a free-standing (101) film of 6 cation layers cut from tetragonal (P42/nmc) Hf0.5Zr0.5O2 (indexed on a 3.6 × 3.6 × 5.2 Å cell, Hf and Zr in alternate planes, bare, doped with 1 Y for Hf and 1 interstitial H per 45 Å² cell, dopants in the middle layers) was studied in LDA on r²SCAN+rVV10 geometries (remark: not checked against measurements; the doped film is only metastable), where its doping energy with bixbyite Y<sub>2</sub>O<sub>3</sub> and H<sub>2</sub>O as reservoirs and monoclinic HfO<sub>2</sub> as product phase equals 0.057 eV per Y and its magnitude of the dopant-induced change in the vacuum potential step across the slab equals 0.15 eV. Within r²SCAN+rVV10, a substrate-free HfO<sub>2</sub> film 6 cation layers thick, cut parallel to the (-111) plane of the monoclinic P21/c crystal (with 2 H2O taken up on each face, doped with 2 Y for Hf and 1 O vacancy per 44 Å² cell, dopants in the middle layers) (remark: not checked against measurements) is found to have a dissolution energy of bixbyite Y<sub>2</sub>O<sub>3</sub> with displaced host cations forming monoclinic HfO<sub>2</sub> of 0.812 eV per Y. Within r²SCAN on r²SCAN+rVV10 geometries, a substrate-free ZrO<sub>2</sub> film 6 cation layers thick, cut parallel to the (-111) plane of the monoclinic P21/c crystal (with 2 H2O taken up on each face, doped with 2 Y for Zr and 1 O vacancy per 44 Å² cell, dopants in the outermost cation layer) (remark: not checked against measurements) is found to have a dissolution energy of bixbyite Y<sub>2</sub>O<sub>3</sub> with displaced host cations forming monoclinic ZrO<sub>2</sub> of -0.158 eV per Y.